Calculated properties

compound  space group  method  result
MgFePt₂  P4/mmm  r²SCAN  states at the Fermi level per eV per atom of its element (Fe 3d) 0.50; states at the Fermi level per eV per atom of its element (Pt 5d) 0.12
ZrSnSb  P4/nmm  r²SCAN  states at the Fermi level per eV per atom of its element (Zr 4d) 0.57; states at the Fermi level per eV per atom of its element (Sn 5s) 0.026; states at the Fermi level per eV per atom of its element (Sn 5p) 0.19; states at the Fermi level per eV per atom of its element (Sb 5s) 0.010; states at the Fermi level per eV per atom of its element (Sb 5p) 0.27
Ag₅BiS₆  C2/m  r²SCAN  states at the Fermi level per eV per atom of its element (Ag 4d) 0.26; states at the Fermi level per eV per atom of its element (Bi 6s) 0.039; states at the Fermi level per eV per atom of its element (Bi 6p) 0.17; states at the Fermi level per eV per atom of its element (S 3p) 0.58
Fe₃Rh₁₃  Amm2  r²SCAN  states at the Fermi level per eV per atom of its element (Fe 3d) 0.56; states at the Fermi level per eV per atom of its element (Rh 4d) 1.05